formula, symmetry, theory, result, experimental value
CrNi2B4, No. 71, r2SCAN, ratio of absorption cross-section to particle volume for a small sphere suspended in water at wavelengths of 400 to 700 nm 14 μm²/μm³; ratio of absorption cross-section to particle volume for a small sphere suspended in water at wavelengths of 700 to 1350 nm 5.2 μm²/μm³, -
NaLiGeBr4, No. 74, r2SCAN+rVV10, energy spacing of the two uppermost valence bands 0.11 eV, -
Rb3Cd2CrCl9, No. 12, r2SCAN+U+rVV10, NV (300 K) 2.7e+19 cm^-3; separation of the two highest valence bands in the VBM spin channel 1.20 eV; separation of the valence-band edges of the two spin channels 2.36 eV, -
Cu2AuGe, No. 62, r2SCAN, bare plasma frequency ωpl 5.41 eV; Fermi velocity vF (rms) 7.72 ×10⁵ m/s; product of electrical resistivity ρ and carrier mean free path λ 13.7 ×10⁻¹⁶ Ω m²; lowest Drude plasma frequency 4.51 eV; largest intraband plasma frequency 6.46 eV; ρλ product along the best axis 10.3 ×10⁻¹⁶ Ω m², -
MnCo5Ge3, P63/mcm, r2SCAN, Ge quadrupolar coupling constant CQ (absolute value) 38.2 MHz; highest-frequency Ge NQR line 6.33 MHz, -
K5CoPoO2, No. 123, r2SCAN+rVV10, mh* (ab plane) 16 m₀, -
CaLa2CoO6, No. 14, r2SCAN+U, La 5d electron count per atom (filled states) 1.1; centroid of the occupied La 5d PDOS (E_VBM = 0) -2.27 eV; La 4f electron count per atom (filled states) 0.2; centroid of the occupied La 4f PDOS (E_VBM = 0) -1.42 eV; Co 3d electron count per atom (filled states) 6.9; centroid of the occupied Co 3d PDOS (E_VBM = 0) -3.37 eV, -
TaV2Mo3, No. 123, r2SCAN, closest V–Mo contact distance 2.66 Å; closest Ta–Mo contact distance 2.75 Å, -
Li2TlCrF8, Cmmm, r2SCAN+U, magnetic moment 0.25 μB per atom, -
PtAu2Sn2Sb2, C2/m, r2SCAN, imaginary dielectric function ε2 (interband only) at 3 eV 12; imaginary dielectric function ε2 (interband only) at 5 eV 5.1, -
AuRhF5, C2/c, r2SCAN, average atomic basin volume of gold from Bader analysis 20.6 Å^3; average atomic basin volume of rhodium from Bader analysis 12.0 Å^3; average atomic basin volume of fluorine from Bader analysis 13.6 Å^3, -
barium cerium niobate, No. 12, r2SCAN+U, C46 -3.8 GPa, -
K4Y3USe8, No. 166, r2SCAN+rVV10 shifted to the HSE06 gap, refractive index for 589 nm light polarised normal to the c axis 2.22; refractive index at 589 nm for light polarized along c 2.23, -
Hf4Co3Ir, No. 166, r2SCAN, G-modulus 85.1 GPa; tensile modulus 218 GPa; ν 0.28; density 13.7 g/cm3; B 169 GPa; AU 0.00, -
Li2Mg3MnO6, No. 12, r2SCAN + spin-orbit coupling, magnetocrystalline anisotropy coefficient 0.0086 MJ/m³; anisotropy energy E_ani 0.0056 meV per magnetic atom; spin magnetization 0.33 T, -
YPtSn3, No. 107, r2SCAN, average atomic basin volume of yttrium from Bader analysis 19.9 Å^3; average atomic basin volume of platinum from Bader analysis 27.5 Å^3; average atomic basin volume of tin from Bader analysis 26.5 Å^3, -
YRhP, No. 187, r2SCAN, bare Drude plasma energy 5.05 eV; minimum unscreened ħω_p over polarizations 2.60 eV; lowest volume plasmon energy Ep 3.08 eV; interband threshold energy Eib 0.48 eV; width of the transparency window above the plasmon 0.00 eV; localised surface plasmon Q factor (−ε1/ε2) for 633 nm light 0.42, -
HfZrC2, No. 166, r2SCAN, CIELAB lightness L* 72; color coordinate a* 1; CIELAB yellow-blue coordinate b* 5; metric chroma C*ab 5, -
Ca4PdIn, No. 15, r2SCAN, bare Drude plasma energy 2.58 eV; minimum unscreened ħω_p over polarizations 2.38 eV; lowest volume plasmon energy Ep 9.71 eV; localised surface plasmon Q factor (−ε1/ε2) for 633 nm light 0.94; total solar absorptance of an opaque surface 36 %; fraction of daylight transmitted by a 10-nm-thick film 44 %, -
Ni6In2C, No. 225, r2SCAN, bare Drude plasma energy 4.09 eV; lowest volume plasmon energy Ep 14.59 eV; localised surface plasmon Q factor (−ε1/ε2) for 633 nm light 0.20; total solar absorptance of an opaque surface 43 %; fraction of daylight transmitted by a 10-nm-thick film 35 %; mean imaginary part of the interband dielectric function from 800 to 2500 nm 34, -
Pd8Bi2Te, No. 12, r2SCAN, imaginary dielectric function ε2 (interband only) at 3 eV 12; imaginary dielectric function ε2 (interband only) at 5 eV 6.2, -
Ge5Se4S, C2/m, r2SCAN, partial DOS of Ge 4s states at EF per eV and Ge atom 0.00; partial DOS of Ge 4p states at EF per eV and Ge atom 0.001; partial DOS of Se 4p states at EF per eV and Se atom 0.00; partial DOS of S 3p states at EF per eV and S atom 0.00, -
ScRhAl, No. 62, r2SCAN, G-modulus 38.7 GPa; tensile modulus 106 GPa; ν 0.36; density 5.72 g/cm3; B 129 GPa; AU 0.38, -
C8H13ClN2O4Pd, No. 11, r2SCAN+rVV10, energy spacing of the two uppermost valence bands 0.00 eV, -
PdCrO2, R-3m, r2SCAN+U, O quadrupolar coupling constant CQ (absolute value) 3.11 MHz; highest-frequency O NQR line 0.931 MHz, -
lanthanum nickel manganite, No. 225, r2SCAN+U, magnetic moment at the Ni site 1.61 Bohr magnetons; magnetic moment at the Mn site 2.72 Bohr magnetons, "La2NiMnO6 (double perovskite): ordered moment = 1.9 μB (ceramic, for Ni, neutron diffraction), ordered moment = 3 μB (ceramic, for Mn, neutron diffraction)"
NaLi2Sc3S6, No. 12, r2SCAN shifted to the HSE06 gap, zero-frequency electronic refractive index 2.41; electronic part of the relative permittivity (εel) 5.79; refractive index at a wavelength of 589 nm 2.56; birefringence Δn at long wavelengths 0.159; birefringence (λ = 589 nm) 0.217; Abbe number 11, -
Mg6NiRh5, No. 71, r2SCAN, bare plasma frequency ωpl 5.92 eV; Fermi velocity vF (rms) 6.70 ×10⁵ m/s; product of electrical resistivity ρ and carrier mean free path λ 9.83 ×10⁻¹⁶ Ω m²; lowest Drude plasma frequency 5.60 eV; largest intraband plasma frequency 6.18 eV; ρλ product along the best axis 8.98 ×10⁻¹⁶ Ω m², -
AuSnAsTe3, No. 11, HSE06, "calculated smallest direct band-gap energy Eg,dir 0.86 eV; calculated band gap with SOC 0.55 eV; calculated smallest direct gap including spin–orbit coupling (SOC) 0.76 eV", -
LaBi7Ti6O24, No. 1, r2SCAN, r2SCAN band gap without spin-orbit coupling 2.83 eV, -
HfCoIrZn, F-43m, r2SCAN, heat of formation -0.53 eV/atom, -
HfTi2Ga, No. 123, r2SCAN, electronic density of states at the Fermi level N(EF) 0.74 per eV per atom, -